DFT results

Zn₃Cu₆Sr₂ in R3̄c by r2SCAN -> plasma frequency 4.66 eV, rms Fermi velocity 5.99 ×10⁵ m/s, resistivity times mean free path 14.3 ×10⁻¹⁶ Ω m², lowest plasma frequency 4.58 eV, highest plasma frequency 4.82 eV, resistivity times mean free path along best axis 13.6 ×10⁻¹⁶ Ω m²
FeMnTl₂Cl₆ in C2/m by r²SCAN+U+rVV10 -> nearest neighbours (Fe–Cl) 2.42 Å, nearest neighbours (Mn–Cl) 2.49 Å, nearest neighbours (Tl–Cl) 3.24 Å
Ir₅NiY₆ in Cmmm by r2SCAN -> plasma frequency 4.14 eV, rms Fermi velocity 6.09 ×10⁵ m/s, resistivity times mean free path 19.0 ×10⁻¹⁶ Ω m², lowest plasma frequency 4.07 eV, highest plasma frequency 4.22 eV, resistivity times mean free path along best axis 17.7 ×10⁻¹⁶ Ω m²
TlCu2SnCl8 in P-1 by r²SCAN+rVV10 shifted to the HSE06 gap -> refractive index at long wavelengths 2.15, electronic permittivity 4.64, refractive index at 589 nm 1.86, birefringence at long wavelengths 0.444, birefringence at 589 nm 0.231, onset of direct absorption at 1 per μm 1.05 eV
titanous chloride in C2/m by r²SCAN+U+rVV10 -> largest spin moment within a sphere 0.82 μB
NbFe4Co in F-43m by r2SCAN -> net moment 1.7 μB per atom
FeRhIr in I4mm by r2SCAN -> reflectance (450 nm) 72 %, reflectance (550 nm) 73 %, reflectance (633 nm) 74 %, reflectance (650 nm) 74 %
Sc₄BaO₆ in Cmcm by r2SCAN -> interband ε2 (0.5 eV) 16, interband ε2 (0.75 eV) 10, interband ε2 (1 eV) 12, interband ε2 (1.25 eV) 6.6, interband ε2 (1.5 eV) 3.4, interband ε2 (2 eV) 1.8
Cu₂O₂F in I4/mmm by r2SCAN -> colour CIELAB (L*) 79, colour CIELAB (a*) -4, colour CIELAB (b*) 20, colour CIELAB (C*) 21
CrFeRb₂Se₄ in Fddd by r²SCAN+rVV10 -> energy of formation -1.0 eV per atom
C₁₁H₁₃BrN₂O in P2₁ by r²SCAN+rVV10 -> electrons per atom (filled shells, C 2p) 2.8, band centre from the valence band top (filled shells, C 2p) -4.84 eV, electrons per atom (filled shells, H 1s) 0.7, band centre from the valence band top (filled shells, H 1s) -5.80 eV, electrons per atom (filled shells, O 2p) 4.7, band centre from the valence band top (filled shells, O 2p) -2.98 eV
Ga₄ZnRh₃La₂ in P4̄m2 by r2SCAN -> interband ε2 (3 eV) 9.0, interband ε2 (5 eV) 6.3